low-density a-InGaZnO4 model with ρ = 4.75 g·cm⁻³, In atom (neighbours O at 2.04, 2.07, 2.14, 2.16 and 2.30 Å; nearest metal Ga at 2.99 Å; 3.68 Å from the defect) at an O vacancy holding one H (charge 0; as H on metal; the missing O was bonded to 2 In and 1 Ga; nearest metals Ga at 1.7 Å, In at 2.7 Å, Zn at 3.3 Å, Ga at 3.3 Å and In at 3.4 Å) by r2SCAN meta-GGA (remark: a learned potential made the glass) → integrated s spin density within the atom's PAW sphere 0.002 electrons, p-electron spin moment of the atom within its PAW sphere 0.001 electrons, on-site d spin population (PAW sphere) 0.000 electrons